InGaZnO4 (amorphous, quench rate = 3 K/ps), In atom (with a share of the trapped electrons; neighbours O at 2.10, 2.21, 2.22 and 2.24 Å; nearest metal In at 2.80 Å; 4.08 Å from the defect) at interstitial H (charge -1; as a hydroxyl; nearest metals Ga at 2.4 Å, Ga at 2.5 Å, Zn at 2.5 Å, Ga at 2.6 Å and In at 2.7 Å) by HSE06 ΔSCF on r2SCAN geometries (remark: not checked against measurements; a learned potential made the glass; metals trap two of the electrons, and in HSE06 such forms are almost never as stable as charge +1; includes a lasting rearrangement of the glass; without the cell's charged background, about 0.2 eV higher per unit of positive charge) => In 3d XPS binding energy shift vs. the mean over In atoms in the defect-free film -0.15 eV
amorphous indium gallium zinc oxide with an atomic ratio of In:Ga:Zn = 4:1:1, metal atom (of those within 4 Å) whose 1s level changes most at interstitial H (charge +1) by HSE06 ΔSCF on r2SCAN geometries (remark: not checked against measurements; a learned potential made the glass; without the cell's charged background, about 0.2 eV higher per unit of positive charge; some sites aren't minima in HSE06; some sites include a lasting rearrangement of the glass) => In 3d ⟨ΔEb⟩ over 13 In sites (zero at the mean In binding energy of the film without defects) 0.14 eV, lowest In 3d binding energy shift among 13 In sites with respect to the In average in the defect-free film -0.40 eV, In 3d chemical shift with respect to the average In 3d binding energy in the defect-free film, highest of 13 sites where that atom is indium 0.54 eV, In 3d BE shift vs. the defect-free film's In mean (average of the 6 sites with 5 O as bonded neighbors) 0.15 eV, In 3d BE shift vs. the defect-free film's In mean (average of the 7 sites with 6 O as bonded neighbors) 0.14 eV
amorphous In-Ga-Zn oxide (In:Ga:Zn = 4:2:3), In atom (neighbours O at 2.06, 2.12, 2.14, 2.14 and 2.17 Å; nearest metal Ga at 2.87 Å; 2.61 Å from the defect) at interstitial H (charge +1; as a hydroxyl; nearest metals Zn at 2.5 Å, In at 2.6 Å, In at 2.9 Å, In at 3.1 Å and Ga at 3.2 Å) by LAK ΔSCF on r2SCAN geometries (remark: not checked against measurements; a learned potential made the glass; without the cell's charged background, about 0.2 eV higher per unit of positive charge) => In 3d XPS binding energy shift vs. the mean over In atoms in the defect-free film 0.38 eV
bixbyite In2O3 (space group Ia-3), F on O's site next to N on O's site, charge 0, atom: In with 4 O at 2.11 to 2.26 Å, 1 N at 2.12 Å and 1 F at 2.53 Å, 2.1 Å from the defect by r2SCAN ΔSCF (remark: such values missed their lab check, which had only other elements) => In 3d BE shift referenced to the same crystallographic site in the pristine host -0.15 eV, In 3d core-level shift with respect to the site-averaged pristine bulk value -0.14 eV, initial-state term of ΔEB(In 3d) (defective minus perfect crystal, same site) -0.03 eV, ΔEB(In 3d) due to final-state effects (vs. the same site in the pristine host) -0.12 eV